Calculated properties

DFT-PBEsol gives Mg2Zn3S4Se in R3m a volume of 21.6 Å³/atom.
DFT-PBEsol predicts that Ga5AlAs6 in P3m1 has a volume of 22.7 Å³/atom.